Computed values

DFT (r2SCAN) predicts that BaCdIn₃ (I4̄m2, #119) (uniaxial strain ε = -1% along [100]) (remark: without LO-TO splitting) has a highest-frequency Γ mode without LO–TO splitting of 158 cm⁻¹. DFT (PBEsol) gives SrZrO₃ (R3c, #161) (remark: without LO-TO splitting) a highest-frequency Γ mode without LO–TO splitting of 792 cm⁻¹. DFT (r2SCAN) gives ordered Mg₀.₂₅Cd₀.₅Hg₀.₂₅Te (P4̄2m, #111) (external pressure of 3 GPa) (remark: without LO-TO splitting) a highest-frequency Γ mode without LO–TO splitting of 275 cm⁻¹. PET-OMat-S (machine-learned potential) predicts that K2MoOF5 (I4mm) (remark: without LO-TO splitting) has a highest-frequency Γ mode without LO–TO splitting of 851 cm⁻¹. EAM (force field) gives PdAu (Pmma, #51) (remark: without LO-TO splitting) a highest-frequency Γ mode without LO–TO splitting of 163 cm⁻¹. DFT (r2SCAN) gives Nb5Pd (Cmmm) (remark: without LO-TO splitting) a highest-frequency Γ mode without LO–TO splitting of 237 cm⁻¹. rev-vdW-DF2 gives 1T-HfSe2 (P-3m1) (at 2 GPa) (remark: without LO-TO splitting) a highest-frequency Γ mode without LO–TO splitting of 221 cm⁻¹. DFT (r2SCAN) predicts that Te (R3̄, #148) (external pressure of 0.5 GPa) (remark: without LO-TO splitting) has a highest-frequency Γ mode without LO–TO splitting of 136 cm⁻¹. Measurements on Te (phase not stated) at ambient pressure find a highest zone-centre phonon of 142 cm⁻¹ (single crystal, 300 K, transverse mode, E perpendicular to c, infrared reflectivity oscillator fit). PET-OMat-S (machine-learned potential) gives YNiB₂ (Amm2, #38) (at the lattice parameters of YNiC₂) (remark: without LO-TO splitting) a highest-frequency Γ mode without LO–TO splitting of 1114 cm⁻¹. DFT (PBEsol) predicts that In₇NAs₆ (R3m, #160) (remark: without LO-TO splitting) has a highest-frequency Γ mode without LO–TO splitting of 484 cm⁻¹. PET-OMat-S (machine-learned potential) predicts that ZrMoN (P31m, #157) (remark: without LO-TO splitting) has a highest-frequency Γ mode without LO–TO splitting of 554 cm⁻¹. DFT (PBEsol) gives Ba₂ZnF₆ (P3̄m1, #164) (uniaxial strain ε = +0.75% along [0001]) (remark: without LO-TO splitting) a highest-frequency Γ mode without LO–TO splitting of 445 cm⁻¹. DFT (r2SCAN) predicts that ordered Mg₀.₅Zn₀.₅Ga₂O₄ (R3m, #160) (remark: without LO-TO splitting) has a highest-frequency Γ mode without LO–TO splitting of 727 cm⁻¹. vdW-DF3-opt2 predicts that beta-MoB (Cmcm, #63) (biaxially strained by +3.6% in the (100) plane) (remark: without LO-TO splitting) has a highest-frequency Γ mode without LO–TO splitting of 600 cm⁻¹. PET-OMAD-S (machine-learned potential) predicts that ordered CdSe₀.₆Te₀.₄ (Imm2, #44) (remark: without LO-TO splitting) has a highest-frequency Γ mode without LO–TO splitting of 190 cm⁻¹. BEEF-vdW predicts that Rb₂TlKH₄ (Cmmm, #65) (at the lattice parameters of CsRb₂KH₄) (remark: without LO-TO splitting) has a highest-frequency Γ mode without LO–TO splitting of 699 cm⁻¹. DFT (r2SCAN) gives YZrAs₂ (R3̄m, #166) (remark: without LO-TO splitting) a highest-frequency Γ mode without LO–TO splitting of 233 cm⁻¹. DFT (r2SCAN) gives BaSrCa2Sb2O (I4mm) (-3.6% biaxial strain in the (001) plane, other dimensions held) (remark: without LO-TO splitting) a highest-frequency Γ mode without LO–TO splitting of 333 cm⁻¹. DFT-LDA gives CaAuSb (P63mc) (remark: without LO-TO splitting) a highest-frequency Γ mode without LO–TO splitting of 224 cm⁻¹. HISS gives ReIn (P6/mmm) (on the lattice of MnIn) (remark: without LO-TO splitting) a highest-frequency Γ mode without LO–TO splitting of 181 cm⁻¹. DFT (PBEsol) gives Ga4BP5 (R3m) (remark: without LO-TO splitting) a highest-frequency Γ mode without LO–TO splitting of 717 cm⁻¹. DFT (PBEsol) predicts that Li₄OBr₂ (I4/mmm, #139) (uniaxial strain ε = +2.25% along [110]) (remark: without LO-TO splitting) has a highest-frequency Γ mode without LO–TO splitting of 522 cm⁻¹. WC predicts that LiRbTe (F-43m) (remark: without LO-TO splitting) has a highest-frequency Γ mode without LO–TO splitting of 143 cm⁻¹. WC gives Sr₃SbBr₃ (Pm3̄m, #221) (remark: without LO-TO splitting) a highest-frequency Γ mode without LO–TO splitting of 162 cm⁻¹. HISS predicts that IrGe (P2₁3, #198) (remark: without LO-TO splitting) has a highest-frequency Γ mode without LO–TO splitting of 234 cm⁻¹. PET-OMat-S+D3(BJ) (machine-learned potential) predicts that ordered Mg₀.₇₅Cd₀.₂₅Te (P4̄3m, #215) (remark: without LO-TO splitting) has a highest-frequency Γ mode without LO–TO splitting of 272 cm⁻¹. DFT (PBEsol) predicts that Ba₃PdAs₄ (Immm, #71) (remark: without LO-TO splitting) has a highest-frequency Γ mode without LO–TO splitting of 233 cm⁻¹. PET-MAD-S 1.6 (machine-learned potential) predicts that TaSnSi2CGe3 (Cm) (remark: without LO-TO splitting) has a highest-frequency Γ mode without LO–TO splitting of 751 cm⁻¹. rVV10 predicts that InGeCrF₆ (P3, #143) (remark: without LO-TO splitting) has a highest-frequency Γ mode without LO–TO splitting of 533 cm⁻¹. hybrid DFT (HSE06) gives LaAg₂Al₂ (I4/mmm, #139) (biaxially strained by -1.5% in the (110) plane) (remark: without LO-TO splitting) a highest-frequency Γ mode without LO–TO splitting of 352 cm⁻¹. r²SCAN+D4 predicts that RbIO₃ (R3m, #160) (remark: without LO-TO splitting) has a highest-frequency Γ mode without LO–TO splitting of 752 cm⁻¹. DFT (r2SCAN) predicts that CaHgI₂ (R3̄m, #166) (biaxially strained by +4.5% in the (112̄0) plane) (remark: without LO-TO splitting) has a highest-frequency Γ mode without LO–TO splitting of 206 cm⁻¹.